DFT results

Formula	Case	Theory	⁷³Ge quadrupolar coupling constant [MHz]	net unpaired spin inside the atomic Voronoi polyhedron [electrons]
tetragonal GeO₂	Rh substituting for Ge (Rh_{Ge}), charge 0, spin 1/2, about D2h symmetry, nucleus: Ge with 6 O at 1.86 to 1.92 Å, 2.9 Å from the atom with the most spin, mean of 2 alike	r²SCAN on HSE06 geometries	-20.6	-0.001